- double perovskite Cs2AgAuCl6 in I4/mmm: r2SCAN me* 0.39 m_0
- strontium perrhenate in P-3: r2SCAN volume 19.4 Å³/atom